Simulation summary

Calculations on the reaction [C5HF6O2]* + HfCp(NMe2)3 → NMe2* + [C5HF6O2]Hf(C5H5)(NMe2)2* (HfCp(NMe2)3 = (cyclopentadienyl)tris(dimethylamido)hafnium) at a full inhibitor layer of hexafluoroacetylacetone (enol) (bound by Hhfac + OH* → C5HO2F6* + H2O; 2.5 per nm²) on a-HfO2 (6.7 OH/nm²) (1.19 nm² surface unit cell) with optB88-vdW//r2SCAN+rVV10 (remark: not checked against measurements; from a constrained structure, not a true saddle; one patch of a glass that a learned potential made) yield a transition-state energy (relative to the separated reactants) of 3.27 eV and an activation barrier (from the adsorbed state) of 4.25 eV. Calculations on the reaction O-[C4H12NSi]* + HfCl4 → O-HfCl3* + [C4H12NSi]Cl* at a full inhibitor layer of (dimethylamino)trimethylsilane (bound by SiMe3(NMe2) → SiC4H12N* + CH3*; 0.9 per nm²) on bare a-Al2O3 (1.11 nm² surface unit cell) with optB88-vdW//r2SCAN+rVV10 (remark: not checked against measurements; from a constrained structure, not a true saddle; one patch of a glass that a learned potential made) yield a transition-state energy (relative to the separated reactants) of 0.04 eV and an activation barrier (from the adsorbed state) of 2.40 eV.